First-principles data

* H elimination from adsorbed cyclo[CH2CH2CH2CH2CH2CH] to cyclo[CH2CH2CH2CH2CHCH]* and H* on the C54-TiSi2(131) surface terminated by both Si and Ti (axes a < b < c): rev-vdW-DF2 r(C···H) of the scissile bond in the transition structure 1.58 Å, imaginary frequency of the transition state (magnitude, rigid slab) 789 1/cm, q_ads(TS), net Bader charge -0.50 e, ZPE correction to the forward barrier -0.17 eV
* the reaction CH3OH* → CH2OH* + H* on Mo(110) precovered with 2.3 acac per nm², 1.75 nm² cell, acac: acetylacetonate: rev-vdW-DF2 (remark: the layer has a lower arrangement that the search missed; the barrier may be too high, as the path starts above the reactants' lowest state) r(C···H) of the scissile bond in the transition structure 1.52 Å, imaginary frequency of the transition state (magnitude, rigid slab) 813 1/cm, q_ads(TS), net Bader charge -0.44 e, ZPE correction to the forward barrier -0.19 eV
* elementary step CH3N(CH3)NH* + * → CH3N(CH2)NH* + H* on Pt(111): rev-vdW-DF2 (remark: the barrier may be too low, as DFT didn't follow the whole path) r(C···H) of the scissile bond in the transition structure 1.99 Å, imaginary frequency of the transition state (magnitude, rigid slab) 72 1/cm, q_ads(TS), net Bader charge 0.28 e, ZPE correction to the forward barrier -0.16 eV
* reaction Co(iPr-amd)2* → Co(CH3CH(CH3)NC(CH3)NC(CH3)CH3)(iPr-amd)* + H* on Co/Si-terminated CoSi(100) precovered with 5.1 Cl per nm², 1.56 nm² cell, iPr-amd: N,N'-diisopropylacetamidinate: rev-vdW-DF2 r(C···H) of the scissile bond in the transition structure 1.76 Å, imaginary frequency of the transition state (magnitude, rigid slab) 268 1/cm, q_ads(TS), net Bader charge 0.78 e, ZPE correction to the forward barrier -0.14 eV
* reaction Ni(iPr-amd)2* → Ni(CH3CH(CH3)NC(CH3)NC(CH3)CH3)(iPr-amd)* + H* on Al-terminated Ni2Al3(10-11), iPr-amd: N,N'-diisopropylacetamidinate: rev-vdW-DF2 (remark: the barrier may be far too high, as the path may not begin at the reactant's lowest pose) r(C···H) of the scissile bond in the transition structure 1.99 Å, imaginary frequency of the transition state (magnitude, rigid slab) 378 1/cm, q_ads(TS), net Bader charge -3.26 e, ZPE correction to the forward barrier -0.19 eV
* the reaction chd* → cyclo[CH2CHCHCHCHCH]* + H* on Ru(0001) precovered with 2.9 PF3 per nm², 1.02 nm² cell, chd: 1,3-cyclohexadiene: rev-vdW-DF2 r(C···H) of the scissile bond in the transition structure 1.42 Å, imaginary frequency of the transition state (magnitude, rigid slab) 651 1/cm, q_ads(TS), net Bader charge -0.20 e, ZPE correction to the forward barrier -0.12 eV
* reaction Sc(Me-amd)Cp2* → Sc(CH3NC(CH3)NCH2)Cp2* + H* on Sc/Si-terminated ScSi(010) (axes c < a < b), Me-amd: N,N'-dimethylacetamidinate: rev-vdW-DF2 (remark: further bonds break past the saddle) r(C···H) of the scissile bond in the transition structure 1.71 Å, imaginary frequency of the transition state (magnitude, rigid slab) 973 1/cm, q_ads(TS), net Bader charge -1.53 e, ZPE correction to the forward barrier -0.19 eV
* reaction Ni(iPr-amd)2* → Ni(CH3CH(CH3)NC(CH2)NCH(CH3)CH3)(iPr-amd)* + H* on Ni/Si-terminated NiSi(111) precovered with 3.9 I per nm², 1.54 nm² cell, iPr-amd: N,N'-diisopropylacetamidinate: rev-vdW-DF2 (remark: the barrier may be too high, as the path starts above the reactants' lowest state) r(C···H) of the scissile bond in the transition structure 1.88 Å, imaginary frequency of the transition state (magnitude, rigid slab) 430 1/cm, q_ads(TS), net Bader charge -0.31 e, ZPE correction to the forward barrier -0.21 eV
* reaction Co(tmeda)Cl2* → Co(CH3N(CH3)CH2CHN(CH3)CH3)Cl2* + H* on Co/Si-terminated CoSi2(110), tmeda: tetramethylethylenediamine: rev-vdW-DF2 (remark: a much lower path may exist; further bonds break past the saddle) r(C···H) of the scissile bond in the transition structure 1.45 Å, imaginary frequency of the transition state (magnitude, rigid slab) 550 1/cm, q_ads(TS), net Bader charge -0.70 e, ZPE correction to the forward barrier -0.21 eV
* CH3CCHC(CH3)O* → CH3C(O)CHCCH2* + H* step on a η2-CuAl(001) slab with Al/Cu termination, Miller indices referred to axes b < c < a: rev-vdW-DF2 r(C···H) of the scissile bond in the transition structure 1.57 Å, imaginary frequency of the transition state (magnitude, rigid slab) 787 1/cm, q_ads(TS), net Bader charge -2.12 e, ZPE correction to the forward barrier -0.15 eV